Calculated properties

| Formula | Space group | System | Theory | Remark | Result |
|---|---|---|---|---|---|
| rutile titania | P42/mnm | Tc-on-Ti substitution, charge +1, spin 1, about C2 symmetry, nucleus: Tc with 6 O at 1.85 to 2.04 Å, part of the defect and with the most spin | PBEsol on HSE06 geometries | transition-metal guests' couplings missed their lab check; the orbital term is left out, and may be large | isotropic ⁹⁹Tc hyperfine coupling a -205 MHz; ⁹⁹Tc dipolar hyperfine constant b (A∥ = a + 2b) 58.0 MHz |
| interfacial Cl at coincident Cu(111)/W(110) | - | solute coverage 1 atom per 1.11 nm², 10:8 coincidence cell, 5.3° rotation, W strained -0.3% and -2.3% | RPBE | the same calculation in r2SCAN missed its lab check; an idealized interface, with no sites tried inside the W; the conductor would break within itself first | solute-induced change in the work of separation per solute atom in the Rice-Wang model, solute on the W side after fracture (negative = embrittling) -3.89 eV |
| gas-phase proton-transfer reaction WOCl4 + CH3CH2OH → WO(CH3CH2O)Cl3 + HCl | - | - | r2SCAN-D4//ωB97X-D3(BJ) | the same calculation in ωB97M-V missed its lab check on transition metals' reaction enthalpies | ΔH_rxn at 298 K -37.0 kJ/mol |
| reaction Ti(N(CH3)2)2Cl2* → Ti(N(CH3)2)2Cl* + Cl* on Si/Ti-terminated C54-TiSi2(131) (axes a < b < c) | - | - | harmonic transition-state theory on RPBE//rev-vdW-DF2 | the saddle has no imaginary mode on a rigid slab; it probably has a faster way to split | base-10 logarithm of the forward reaction rate constant in s⁻¹ at 200 °C 10.0; base-10 logarithm of the forward reaction rate constant in s⁻¹ at 300 °C 10.6; base-10 logarithm of the forward reaction rate constant in s⁻¹ at 400 °C 11.0; 300 °C reverse rate constant per site at unit coverages, log10(k/s⁻¹) -2.4; reactive sticking coefficient at 300 °C (log10) -3.5 |
| V_O–H complex near the m-HfO2(001)/a-SiO2 interface | - | 0.8 Å from interface 2 in m-HfO2 | TASK | one site in one model; the same calculation in HSE06 missed its lab check | trap level E_t(+1/0) above E_V of monoclinic HfO2 4.62 eV |
| AlN(10-10), with one OH on each top Al and one H on each top N | - | etch step *Al + *OH + HF(g) + NH3(g) → *Al-F + H2O(g) + NH3(g) (HF turning OH into H2O, with NH3 as the proton's relay), 0.93 nm² cell | rev-vdW-DF2//r2SCAN+rVV10 | not checked against measurements; a higher saddle may lie on the way; the saddle covers only a later part of the step; the saddle covers only part of the step; the surface is metastable, as it has a lower form | backward barrier from the surface-bound products 0.46 eV |
| TaCl5 adsorbed on aminated monoclinic HfO2 (001) with surface densities of 3.8 bridging NH2 and 3.8 bridging OH per nm² | - | molecular adsorbate, areal density 0.95 nm⁻² | r2SCAN+rVV10 in VASP | not checked against measurements; partly dissociated, with a bond stretched by over 18%; the surface is metastable, as it has a lower form | electronic adsorption energy ΔE_ads, exothermic negative -1.99 eV |
| bulk GaP (F-43m) in which 3.12% of the phosphorus sites are occupied by carbon (impurity density 7.7×10²⁰ cm⁻³) | - | periodically repeated neutral dopants, lattice constants fixed at the undoped r2SCAN values, no SOC | TASK on r2SCAN geometries | not checked against measurements | Ω_cell × rms hole–dopant matrix element M_kk′ for k and k′ 0.58 Å⁻¹ apart at 0.27 eV from the band edge 31 eV Å³ |
| diffusion of Pd along the Σ11 (113)[1-10] symmetric tilt GB in fcc Cu | - | - | r²SCAN | this method missed its lab check | segregation energy relative to the most stable site in bulk Cu (negative = favourable) -0.13 eV |
| the reaction SiH3SiH* → SiH3* + SiH* on Mo/Si-terminated tetragonal MoSi2(110) | - | - | optB88-vdW//rev-vdW-DF2 | not checked against measurements | surface reaction energy ΔE, each adsorbate in its own cell 0.06 eV |
| sphalerite (zinc sulphide) | - | interstitial Pt | HSE06 | a lower state may be missing; a charge may not be stable; this method missed its lab check on levels | PL FWHM (300 K, electron capture, initial charge +1) 0.34 eV |
| titanium trialuminide (TiAl3) | I4/mmm | D0₂₂, shear (010)/[100], all other stress components relaxed | r²SCAN | - | minimum phonon frequency over q-points commensurate with a small supercell at a shear strain of 21% (excluding acoustic modes at Γ, imaginary given as negative) 2.30 THz |
| dissociation of adsorbed SiH2I2 into adsorbed SiH2I and I on PF3-precovered Ni/Si-terminated NiSi(111) (2.6 PF3/nm²) | - | surface cell area 1.16 nm² | optB88-vdW//rev-vdW-DF2 | the same calculation in rev-vdW-DF2 missed its lab check on clean surfaces' barriers; it may split as it lands; the layer rearranges into a higher form than its reference, and a lower one may exist | activation energy from the adsorbed reactant 0.52 eV |
| lone Mo adatom on the Ru-alloyed Al(111) surface, with Ru in 25% of top-layer sites | - | - | RPBE | not checked against measurements; the adatom is only metastable, as it can enter the surface; a lower route may have been missed; a lower site may have been missed; the adatom is metastable, as it's lower once it enters or rearranges the surface; the adatom is partly embedded, or the surface buckles under it; functionals disagree on its spin; the added element's arrangement is assumed | activation barrier for atomic exchange between the adatom and the surface layer 0.054 eV |
| bond-breaking step that turns adsorbed CH3OH into adsorbed CH3O plus hydrogen adatom on Hf/N-terminated HfN(100) | - | - | rev-vdW-DF2 | this method missed its lab check | activation energy from the adsorbed reactant 0.35 eV; apparent activation energy relative to the gas-phase reactant -0.55 eV |
| additional F atom in a-W64B20N16 | - | one cell, ground-state site, nearby W at 2.08, 2.18 and 2.30 Å | r²SCAN | a most stable site has a host atom moved to another place, and a lower one may have been missed; a learned potential made the glass | atoms-in-molecules (AIM) net charge on the F atom -0.77 e; approximate partial volume of F 7.6 Å^3; maximum host-atom displacement d_max (found for nitrogen) 3.24 Å |